Computed values

## tetragonal YC2 (I4/mmm), uniaxial [001] strain of -1%
PET-OMat-S (machine-learned potential) results
energy difference ΔE with respect to the unstrained lattice: 1.826 meV/atom
applied uniaxial stress (σ > 0 for tension): -4.479 GPa

## zinc blende ZnSe (F-43m), +2% biaxial (001) strain at constant perpendicular cell length
PET-OMat-S+D3(BJ) (machine-learned potential) results
energy difference ΔE with respect to the unstrained lattice: 7.402 meV/atom
average in-plane stress (tensile positive): 2.485 GPa

## cubic BAs, (001) biaxial strain, ε = -1.5%
PET-OMat-S+D3(BJ) (machine-learned potential) results
energy difference ΔE with respect to the unstrained lattice: 6.225 meV/atom
average in-plane stress (tensile positive): -4.922 GPa

## zinc blende BN, +1% biaxial (001) strain at constant perpendicular cell length
MACE-MPA-0 (machine-learned potential) results
energy difference ΔE with respect to the unstrained lattice: 3.356 meV/atom
average in-plane stress (tensile positive): 9.069 GPa

## PtS (P42/mmc), uniaxial [001] strain of -0.5%
optB88-vdW results
energy difference ΔE with respect to the unstrained lattice: 0.275 meV/atom
applied uniaxial stress (σ > 0 for tension): -0.898 GPa

## α-Mg3Sb2, (0001) biaxial strain, ε = +3%
SevenNet-l3i5+D3(BJ) (machine-learned potential) results
energy difference ΔE with respect to the unstrained lattice: 10.93 meV/atom
average in-plane stress (tensile positive): 2.149 GPa

## CaCd2P2 (P-3m1), +2.4% biaxial (0001) strain at constant perpendicular cell length
PBE+D4 results
energy difference ΔE with respect to the unstrained lattice: 12.25 meV/atom
average in-plane stress (tensile positive): 3.471 GPa

## InAl2P2As (I-4m2), (001) biaxial strain, ε = +3%
PBEsol+D3 results
energy difference ΔE with respect to the unstrained lattice: 12.52 meV/atom
average in-plane stress (tensile positive): 2.833 GPa

## 2H-SiC (P63mc), (10-10) biaxial strain, ε = -2.25%
DFT (PBEsol) results
energy difference ΔE with respect to the unstrained lattice: 18.89 meV/atom
average in-plane stress (tensile positive): -13.34 GPa

## niningerite (MgS), uniaxial [110] strain of -1.5%
SevenNet-0 (machine-learned potential) results
energy difference ΔE with respect to the unstrained lattice: 1.215 meV/atom
applied uniaxial stress (σ > 0 for tension): -1.479 GPa

## LiPN2 (I-42d), uniaxial [100] strain of +1%
MACE-MPA-0 (machine-learned potential) results
energy difference ΔE with respect to the unstrained lattice: 0.537 meV/atom
applied uniaxial stress (σ > 0 for tension): 1.825 GPa

## cubic CdSe (F-43m), (111) biaxial strain, ε = +0.8%
Stillinger-Weber (force field) results
energy difference ΔE with respect to the unstrained lattice: 1.241 meV/atom
average in-plane stress (tensile positive): 0.888 GPa

## zinc blende BP, +3% biaxial (001) strain at constant perpendicular cell length
GFN1-xTB (tight binding) results
energy difference ΔE with respect to the unstrained lattice: 24.95 meV/atom
average in-plane stress (tensile positive): 10.46 GPa

## hexagonal La2O3, uniaxial [11-20] strain of +0.5%
DFT (PBEsol) results
energy difference ΔE with respect to the unstrained lattice: 0.110 meV/atom
applied uniaxial stress (σ > 0 for tension): 0.467 GPa

## SrGaSnH (P3m1), (0001) biaxial strain, ε = -0.8%
PBE+D3(BJ) results
energy difference ΔE with respect to the unstrained lattice: 0.976 meV/atom
average in-plane stress (tensile positive): -0.995 GPa

## CsBr2F (P4/mmm), +2% biaxial strain in the (001) plane
DFT (r2SCAN) results
energy difference ΔE with respect to the unstrained lattice: 2.142 meV/atom
average in-plane stress (tensile positive): 0.595 GPa